First-principles data

[WC] TiSb2 [I4/mcm], +1% biaxial strain in the (001) plane (remark: doubtful): electronic DOS in a window of about ±0.2 eV centered on the Fermi energy = 0.283 states/eV per atom
[DFT (PBE)] InBP2 [P3m1], on the lattice of GaBP2: electronic DOS in a window of about ±0.2 eV centered on the Fermi energy = 0.147 states/eV per atom
[DFT (PBE)] γ-CuTi, +3% biaxial strain in the (001) plane, other dimensions held: electronic DOS in a window of about ±0.2 eV centered on the Fermi energy = 0.653 states/eV per atom, mean Fermi speed = 3.514 10⁵ m/s, energy difference ΔE with respect to the unstrained lattice = 18.02 meV/atom, direction-averaged in-plane stress σ_ip (positive for tension) = 7.424 GPa
[DFT-LDA] niobium [Im3̄m], -1.5% biaxial strain in the (001) plane: electronic DOS in a window of about ±0.2 eV centered on the Fermi energy = 1.439 states/eV per atom, mean Fermi speed = 5.817 10⁵ m/s, energy difference ΔE with respect to the unstrained lattice = 5.584 meV/atom, direction-averaged in-plane stress σ_ip (positive for tension) = -3.861 GPa